First-principles data

Crystal & Symmetry & Case & Theory & Remark & Result & expt. \\
\hline
ZrN (zirconium nitride) & P6₃/mmc & (101̄0) surface, 5.5 Å thick layer & DFT (LDA) & - & work function 3.66 eV & ZrN (Fm-3m): work function = 3.9 eV \\
HfPtSSe3 & Pm & sheet, 2 layers & HSEsol & - & calculated minimum direct energy gap 1.262 eV & - \\
NbTa₂Ge₃Si₃ & C2 & (001) surface, 20.1 Å thick layer & DFT-PBE & - & average nearest-neighbor distance ⟨d_NN⟩ 2.611 angstrom; slab thickness between the outermost nuclei 18.39 angstrom; minimum nearest-neighbour distance 2.530 angstrom & - \\
Mo4Te3S5 & P1 & neutral S vacancy (site 5 of 5), 24-atom cell, from the pure elements & PBE+D3(BJ) & - & formation enthalpy 3.39 eV & - \\
MnRuP2 & Pmc21 & - & MACE-MPA-0 (machine-learned potential) & - & Hill shear modulus 121.4 GPa; aggregate Young's modulus Y (VRH) 304.5 GPa; Poisson's ratio ν_H in the Hill approximation 0.254; polycrystalline longitudinal sound velocity 7.094 km/s; aggregate shear-wave velocity V_S 4.074 km/s; Debye temperature Θ_D from the average sound velocity 582.5 K & - \\
ZrTi2N3 & I4/mmm & Mo substituting for Zr, 1 in 5 & PET-MAD-S 1.6 (machine-learned potential) & - & substitution energy 2.96 eV & - \\
LT-PtTiGe & - & (110) surface, 6.2 Å thick layer & DFT (LDA) & - & calculated electronic band gap 0.00 eV & - \\
Sn₂Zn₄SiGeO₁₂ & R3 & - & DFT-PBE & - & volumetric mass density 6.268 g/cm^3; average nearest-neighbor distance ⟨d_NN⟩ 1.924 angstrom; lattice parameter a 5.168 angstrom; unit-cell parameter c 27.21 angstrom; average distance between Ge and its 6 nearest neighbours 1.932 angstrom; average distance between Si and its 6 nearest neighbours 1.839 angstrom & - \\
PdBr2 & R-3m & sheet, 1 layer & DFT (LDA) & - & near-Fermi-level density of states (DOS, window half-width ≈ 0.2 eV) 2.063 states/eV per atom & - \\
Sn₂Ge₇Si & Cm & neutral Vac_{Ge} defect (site 6 of 7), 30-atom host supercell, chemical potentials taken from the elemental phases & PET-OMat-S (machine-learned potential) & - & formation enthalpy 2.42 eV & - \\
Al₆P₂As₃Sb & Cm & - & SCAN & doubtful & m_e* 0.32 m0 & - \\
ilmenite magnesium metastannate & - & (0001) surface, 18.6 Å thick layer & DFT-r2SCAN & - & E_vac − E_VBM 6.31 eV & - \\
Al2GaN3 & I4/mmm & C substituting for N (next to 2 Al and 4 Ga), 1 in 15 & HSEsol & doubtful & total spin magnetic moment of the cell 0.000 Bohr magnetons; largest atomic spin magnetic moment 0.000 Bohr magnetons & - \\
Ni₅MnCo₆Fe₄ & Fmmm & - & PET-OMat-S (machine-learned potential) & - & cell volume per atom 11.1 Å³/atom & - \\
B4 magnesium oxide & - & (112̄0) surface, 8.3 Å thick layer & rigid-ion Morse (force field) & - & specific surface energy 1.28 J/m2 & MgO (Fm-3m): mean surface energy = 1 J/m² (298 K, in vacuum or inert gas) \\
AlInBAs₃ & P3m1 & (112̄0) surface, 5.9 Å thick layer & WC & doubtful: it includes the strain energy of another functional's geometry & specific surface energy 0.41 J/m2 & - \\